{"formula": "Si3Ge(110) [diamond structure (100)]/Ba2ZrS4(001) interface", "xc": "r2SCAN+rVV10 with HSE06 band edges", "valence offset (film less substrate) [eV]": 1.69, "conduction offset (film less substrate) [eV]": 1.16}
{"formula": "SnS2(0001)/PbTi3O7(001) interface", "xc": "r2SCAN+rVV10 with HSE06 band edges", "valence offset (film less substrate) [eV]": -0.89, "conduction offset (film less substrate) [eV]": -1.89}
{"formula": "RbLuSe2(10-14)/InP(110) interface", "xc": "r2SCAN+rVV10 with HSE06 band edges", "valence offset (film less substrate) [eV]": -0.09, "conduction offset (film less substrate) [eV]": 1.18}
{"formula": "Sr2ZnN2(001)/SmSI(0001) interface", "xc": "r2SCAN+rVV10 with HSE06 band edges", "remark": "4f levels left out", "valence offset (film less substrate) [eV]": 2.30, "conduction offset (film less substrate) [eV]": 0.74}
{"formula": "KNbO3(100)/PbS(100) interface", "xc": "r2SCAN+rVV10 with HSE06 band edges", "valence offset (film less substrate) [eV]": -3.05}
{"formula": "trigonal Si3N4(10-10)/InSb(110) interface", "xc": "r2SCAN+rVV10 with HSE06 band edges", "valence offset (film less substrate) [eV]": -1.79, "conduction offset (film less substrate) [eV]": 4.26}
{"formula": "Cu2HgSiTe4(001)/Ge(100) interface", "xc": "r2SCAN+rVV10 with HSE06 band edges", "valence offset (film less substrate) [eV]": -0.68, "conduction offset (film less substrate) [eV]": -0.65}
{"formula": "MgGeAs2(110)/CdSiAs2(110) interface", "xc": "r2SCAN+rVV10", "remark": "not checked against measurements", "valence offset (film less substrate) [eV]": -0.11, "conduction offset (film less substrate) [eV]": 0.00}